Computed values

formula, system, method, remark, mean length of the stretching bonds [Å]
α-cristobalite SiO₂(101) slab bearing 4.9 single silanols (≡Si-OH) per square nanometer of surface, "band of the O-H stretch of weakly hydrogen-bonded OH bonded to Si (the lower in wavenumber of 2 such; one mode per cell) at the reacting site before the step Al-O-H* + HfCl4 → Al-O-HfCl3* + HCl (earlier: AlMe3 monomer binds at O-H and loses Me as CH4, then H2O replaces the grafted group's Me with OH, releasing CH4 (twice)), cell covering 1.6 square nanometres", rev-vdW-DF2, -, 0.980
β-Si₃N₄(0001) with surface densities of 6.0 nm⁻² for NH₂ and 6.0 nm⁻² for NH, "band of the Mo-N stretch of N bonded to Mo and Si (mixed with the twist of NH2 bonded to two Si; Si-N stretch of N bonded to Mo and Si; one mode per cell) at the reacting site after the step N-H* + MoCl5 → N-MoCl4* + HCl, cell covering 1.5 square nanometres", rev-vdW-DF2, "other bonds also changed, which the equation doesn't show; the product may have lower forms", 1.737